Computed values

Formula & Space group & System & Functional & Remark & Result \\
\hline
wurtzite Al0.75Sc0.25N with Mg on 18.8% of the cation sites and compensating vacancies on 6.25% of the N sites & - & stress-free, one quasi-random Al27Sc12Mg9N45 cell & HSE06 hybrid DFT & the same calculation in r2SCAN+rVV10 missed its lab check & high-frequency dielectric constant perpendicular to the c axis 4.68; ion-clamped dielectric constant parallel to c 5.03 \\
TiN(111) with a full layer of O in place of the next N layer, with adsorbed NF$_3$ & - & coverage 1.08 per nm², reacted: split into NF2 (on Ti) and F (on Ti), 1 F-N bond opened & rev-vdW-DF2 & not checked against measurements; an idealized termination; other products may be lower & reactive adsorption energy relative to the gas-phase molecule (negative = exothermic) -2.69 eV \\
monoclinic Ga$_2$O$_3$ & - & $\mathrm{N_{O}}$–$\mathrm{N_{O}}$ pair, charge +1, spin 1/2, on the O site with 3 Ga at a mean 1.87 Å and the O site with 3 Ga at a mean 1.87 Å, about C2h symmetry, nucleus: Ga with 5 O at 1.90 to 2.08 Å and 1 N at 2.30 Å, 2.3 Å from the atom with the most spin, mean of 2 alike & HSE06 hybrid DFT & this charge is never the stable one; the isotropic part lacks core polarization & gallium-69 contact hyperfine constant 67.2 MHz; dipolar hyperfine coupling T(⁶⁹Ga) (A∥ = A$_{iso}$ + 2T) 11.0 MHz \\
AlCl3 adsorbed on Al-terminated θ-CuAl2(001) precovered with 15.7 Al per nm² & - & 1.46 nm² cell & optB88-vdW//rev-vdW-DF2 & the same calculation in rev-vdW-DF2 missed its lab check on clean surfaces & chemisorption or physisorption energy (negative if bound) -1.68 eV; shift in adsorption energy vs. the clean surface (positive if weaker) 0.24 eV \\
thermal ALD of NiSi2 on Si-terminated NiSi2(111) from NiCp(NO), then SiH4, then H2 & - & doses: 10 Pa for 2 s then 100 Pa for 10 s then 100 Pa for 10 s, with 5 s purges & a mean-field microkinetic model on RPBE//rev-vdW-DF2 (worse than guessing on published processes) & this model missed its lab check; growth from the precursor alone may be false; the model has no sink for the precursor's carbon, so any that stays limits growth; saturation is unsure, as dense layers rebuild the surface; no growth of NiSi2, with solid Si3N4 favoured; that may be false, as this functional puts deposition too far uphill & net Ni GPC at 200 °C 0.00 atoms/nm²; net Si GPC at 200 °C 0.00 atoms/nm² \\
bixbyite Y$_2$O$_3$ & - & $\mathrm{P_{i}}$, each chemical potential set to the energy per atom of the pure element & HSE06 hybrid DFT & a lower state may be missing; an unsure finite-size correction; not checked against measurements & energy of formation for net charge +5 with the electron chemical potential at the VBM -10.62 eV \\
Ta$_2$Si (tantalum silicide) & No. 140 & $\mathrm{Si_{i}}$, lowest-energy non-dumbbell interstitial found, in an open site & PBEsol + dilute-defect thermodynamics with r²SCAN vibrations & not checked against measurements & log10 c$_{eq}$ (per lattice site) at 400 °C, stoichiometric composition -37.0; log₁₀ of the thermal-equilibrium defect concentration per lattice site at 400 °C for an 0.2 at.% Si excess -27.2; log₁₀ of the thermal-equilibrium defect concentration per lattice site at 400 °C for an 0.2 at.% Ta excess -50.2 \\
Ge(111) with a monolayer of H (one on each outermost Ge atom) & - & etch step (*Ge)3GeH + HF(g) → (*Ge)3GeF + H2(g) (HF replacing H), supercell cross-section 1.25 nm² & HSE06-D3(BJ)//r²SCAN+rVV10 & its k-points omit Γ, so the gap may be too wide & calculated E$_g$ of the thin slab before reaction, surface states included 1.82 eV; slab HOMO energy vs. vacuum before the reaction step -4.88 eV; energy of the lowest unoccupied state of the initial slab, referenced to vacuum -3.06 eV; calculated E$_g$ of the thin slab at the TS, surface states included 1.81 eV; calculated gap between the highest occupied and lowest unoccupied levels of the thin slab, surface states included, after the step and loss of any gaseous product 1.81 eV; highest occupied orbital energy ε$_{HOMO}$ of the slab relative to E$_{vac}$ (post-step, any volatile product removed) -5.17 eV \\